DFT results

double perovskite Sr2AlTaO6 was studied in revTPSS, where its calculated widest band gap in the vicinity of the Fermi level equals 3.686 eV and its calculated E_gap (HOMO-LUMO) equals 3.686 eV.

A gallium atom occupying a nickel lattice site in NiTl2OsO6 (Fm-3m, cubic) (1 in 4) was studied in r2SCAN+rVV10 (remark: not the ground state; doubtful: the moment doesn't fit the electron count, so bands are partly filled on this k-mesh), where its net μ_spin per cell equals 7.222 Bohr magnetons and its highest spin moment of any atom equals 1.753 Bohr magnetons.

A (110)-oriented surface of Ta2MoCo (P4/mmm, tetragonal) (6.7 Å film) was studied in vdW-DF-C09 (remark: doubtful: it includes the strain energy of another functional's geometry), where its surface energy γ equals 3.11 J m⁻².

A sulfur atom occupying a selenium lattice site in stannite-type Cu2CdSnSe4 (1 in 16) was studied in PBEsol, where its ΔE_sub equals -0.19 eV.